1. tetragonal InTiZrHf [P4/nmm, #129]: r2SCAN meta-GGA (remark: metallic, and in good metals electrons carry most of the heat) bulk/shear modulus ratio 1.76, longitudinal elastic wave velocity (v_l) 4.45 km/s, transverse speed of sound 2.53 km/s, v_m 2.82 km/s, θ_Debye 304 K, minimum phonon thermal conductivity 0.70 W m-1 K-1
2. BaMg2In3 [Cmcm]: r2SCAN meta-GGA DOS(E_F) 0.56 per eV per atom
3. hexagonal Ir6CrV [P-6m2, #187], Mössbauer hyperfine parameters of 193Ir: r2SCAN meta-GGA average isomer shift relative to Ir metal 0.64 mm/s
4. tetragonal Fe2CaSi2 [I4/mmm, #139]: r2SCAN meta-GGA C_abs/V of a small sphere in water (400–700 nm) 16 μm²/μm³, C_abs/V of a small sphere in water (700–1350 nm) 5.2 μm²/μm³
5. orthorhombic AlCo2YC [Cmcm, #63]: r2SCAN meta-GGA average Bader volume of Y 13.8 Å^3, average Bader volume of Co 16.9 Å^3, average Bader volume of Al 7.8 Å^3, average Bader volume of C 12.5 Å^3
6. tetragonal SnSr2O4 [P42/ncm, #138]: r2SCAN shifted to the HSE06 gap absorption threshold for vertical transitions at α = 1 μm⁻¹ 4.86 eV, calculated absorption onset relative to the band gap 0.29 eV, absorption threshold for vertical transitions at α = 10 μm⁻¹ 5.57 eV, 589 nm absorption coefficient due to k-conserving transitions 0.00 per μm, theoretical maximum power conversion efficiency of a 0.5 μm thick solar cell from direct absorption 0.0 %
7. Sr2TeI2 [P-3m1]: r2SCAN+rVV10 energy separation ΔE to the next valence band 0.00 eV
8. tetragonal NiCrSrAs2 [I-4m2, #119]: r2SCAN meta-GGA formation energy -0.73 eV/atom
9. rhombohedral TmTl2RbI6 [R3, #146]: r2SCAN+rVV10 formation energy -1.23 eV/atom
10. cubic PdK2H6 [Fm-3m, #225]: r2SCAN meta-GGA formation energy -0.29 eV/atom
11. hexagonal Sn2PtIrMg4 [P-6m2, #187]: r2SCAN meta-GGA G-modulus 49.3 GPa, E-modulus 127 GPa, Poisson's ratio 0.29, crystal density 7.75 g cm⁻³, bulk modulus (K) 95.6 GPa, A^U 0.61
12. cubic perovskite AgNiF3 [Pm-3m]: r2SCAN+U average Bader volume of Ag 18.6 Å^3, average Bader volume of Ni 8.1 Å^3, average Bader volume of F 11.6 Å^3